Computed values

When the aqueous cleavage of the Ta-O bond of TaO(OH)2-OTaO(OH)2 (a cluster model of Ta2O5) by water (2 further explicit waters, in pure water, hydrolysis) is calculated with ωB97M-V/SMD//B3LYP-D4 (remark: this method missed its lab check; rough, as its top isn't a saddle; the metal has fewer neighbors than in many solids, so may react far more easily than its film; the metal may hold too few waters; ωB97M-V's barriers on metals are below measured ones; forms with a further bridge, which can be much lower, were left out), the ΔG‡ component at 25 °C from the electronic energy in vacuum is 64.0 kJ/mol, the ΔΔG‡_solv (continuum model, 25 °C) is -9.4 kJ/mol, the zero-point correction to the Gibbs free energy barrier at 25 °C is 0.8 kJ/mol, the finite-temperature enthalpy correction to the Gibbs free energy barrier (without ZPVE) at 25 °C is -0.5 kJ/mol and the entropic contribution (−TΔS‡) to the Gibbs free energy of activation at 25 °C is -1.1 kJ/mol.

When water attack on the SiN_x model cluster SiF3-N(SiH3)2 in the aqueous phase with rupture of the Si–N bond (2 further explicit waters, in pure water, associative path) is calculated with ωB97M-V/SMD//B3LYP-D4 (remark: this method missed its lab check; ωB97M-V's Si-N barriers are far below those from measured etch rates), the ΔG‡ component at 25 °C from the electronic energy in vacuum is -8.7 kJ/mol, the ΔΔG‡_solv (continuum model, 25 °C) is -13.0 kJ/mol, the zero-point correction to the Gibbs free energy barrier at 25 °C is 11.4 kJ/mol, the finite-temperature enthalpy correction to the Gibbs free energy barrier (without ZPVE) at 25 °C is -5.0 kJ/mol and the entropic contribution (−TΔS‡) to the Gibbs free energy of activation at 25 °C is 56.2 kJ/mol.

We ran ωB97M-V/SMD//B3LYP-D4 on Si–N bond cleavage by H3PO4 together with H3O⁺ in the silicon nitride cluster model Si(NH2)2(OH)-N(SiH3)2 in aqueous solution (3 further explicit waters, etchant at 1 mol/L, its parts already together, associative path) (remark: this method missed its lab check; probably overstates the barrier, as another protonated group would leave first; ωB97M-V's Si-N barriers are far below those from measured etch rates) and found that its ΔG‡ component at 25 °C from the electronic energy in vacuum is 12.3 kJ/mol, its ΔΔG‡_solv (continuum model, 25 °C) is 32.2 kJ/mol, its zero-point correction to the Gibbs free energy barrier at 25 °C is -9.5 kJ/mol, its finite-temperature enthalpy correction to the Gibbs free energy barrier (without ZPVE) at 25 °C is -2.5 kJ/mol and its entropic contribution (−TΔS‡) to the Gibbs free energy of activation at 25 °C is 6.3 kJ/mol.

We ran ωB97M-V/SMD//B3LYP-D4 on the hydrolysis of the Si–Cl bond in Si(SiH3)3–Cl (a cluster model of halogen-etched silicon) in aqueous solution (4 further explicit waters, in pure water, associative path) (remark: this method missed its lab check) and found that its ΔG‡ component at 25 °C from the electronic energy in vacuum is -4.6 kJ/mol, its ΔΔG‡_solv (continuum model, 25 °C) is -25.8 kJ/mol, its zero-point correction to the Gibbs free energy barrier at 25 °C is 8.5 kJ/mol, its finite-temperature enthalpy correction to the Gibbs free energy barrier (without ZPVE) at 25 °C is 0.7 kJ/mol and its entropic contribution (−TΔS‡) to the Gibbs free energy of activation at 25 °C is 49.1 kJ/mol.

When Si(OH)3–CH3 + F⁻(aq) (Si–C cleavage, low-k OSG cluster model) (2 further explicit waters, etchant at 1 mol/L, associative path) is calculated with ωB97M-V/SMD//B3LYP-D4 (remark: this method missed its lab check), the ΔG‡ component at 25 °C from the electronic energy in vacuum is -6.3 kJ/mol, the ΔΔG‡_solv (continuum model, 25 °C) is 100.5 kJ/mol, the zero-point correction to the Gibbs free energy barrier at 25 °C is -0.2 kJ/mol, the finite-temperature enthalpy correction to the Gibbs free energy barrier (without ZPVE) at 25 °C is -1.5 kJ/mol and the entropic contribution (−TΔS‡) to the Gibbs free energy of activation at 25 °C is 52.2 kJ/mol.

We ran ωB97M-V/SMD//B3LYP-D4 on the aqueous cleavage of the Si-Si bond of Si(OH)F-Si on an edge of a ten-atom cage cut from silicon and capped with H, as on a (100) face (a cluster model of silicon) by water (helped by NH3) (3 further explicit waters, etchant at 1 mol/L, associative path) (remark: this method missed its lab check) and found that its ΔG‡ component at 25 °C from the electronic energy in vacuum is -38.4 kJ/mol, its ΔΔG‡_solv (continuum model, 25 °C) is 17.7 kJ/mol, its zero-point correction to the Gibbs free energy barrier at 25 °C is 3.2 kJ/mol, its finite-temperature enthalpy correction to the Gibbs free energy barrier (without ZPVE) at 25 °C is -2.1 kJ/mol and its entropic contribution (−TΔS‡) to the Gibbs free energy of activation at 25 °C is 62.1 kJ/mol.

We ran ωB97M-V/SMD//B3LYP-D4 on the cleavage of the Si–O bond by HF in water for the Si(OH)2F-OSiH3 cluster model of SiO2 (6 further explicit waters, etchant at 1 mol/L, associative path) (remark: this method missed its lab check) and found that its ΔG‡ component at 25 °C from the electronic energy in vacuum is -5.7 kJ/mol, its ΔΔG‡_solv (continuum model, 25 °C) is -33.8 kJ/mol, its zero-point correction to the Gibbs free energy barrier at 25 °C is 12.8 kJ/mol, its finite-temperature enthalpy correction to the Gibbs free energy barrier (without ZPVE) at 25 °C is -4.0 kJ/mol and its entropic contribution (−TΔS‡) to the Gibbs free energy of activation at 25 °C is 64.7 kJ/mol.

When the aqueous cleavage of the Ga-O bond of Ga(OH)2(H2O)-OSn(OH)3 (a cluster model of an oxide of In, Ga, Zn or Sn, such as IGZO or ITO) by HF2⁻ (3 further explicit waters, etchant at 1 mol/L, a path on which the metal first binds the new group) is calculated with ωB97M-V/SMD//B3LYP-D4 (remark: this method missed its lab check; the metal has fewer neighbors than in many solids, so may react far more easily than its film; the metal may hold too few waters; ωB97M-V's barriers on metals are below measured ones; forms with a further bridge, which can be much lower, were left out), the ΔG‡ component at 25 °C from the electronic energy in vacuum is -4.4 kJ/mol, the ΔΔG‡_solv (continuum model, 25 °C) is 39.7 kJ/mol, the zero-point correction to the Gibbs free energy barrier at 25 °C is 2.7 kJ/mol, the finite-temperature enthalpy correction to the Gibbs free energy barrier (without ZPVE) at 25 °C is -0.5 kJ/mol and the entropic contribution (−TΔS‡) to the Gibbs free energy of activation at 25 °C is -1.0 kJ/mol.